Y-Co-Ag compound Y2CoAg in P4/mmm by r²SCAN (remark: doubtful) => magnetization M 0.17 μB per atom
Pt-Pd-Ni compound PtPdNi2 in R-3m, (11-20) surface plane, film 6.6 angstroms in thickness by GGA-PBEsol => magnetization M 0.49 μB per atom
barium ytterbium nickel oxide BaYb2NiO5 in Immm, (100) surface plane, film 7.4 angstroms in thickness by optPBE-vdW (remark: doubtful: the cells may be in different spin or electronic states, so their differences needn't come from the stated change; 4f moments left out) => magnetization M 0.00 μB per atom
Co-Ag-Cu compound Co2AgCu in I4/mmm, (100) surface plane, film 3.6 angstroms in thickness by r²SCAN => magnetization M 1.02 μB per atom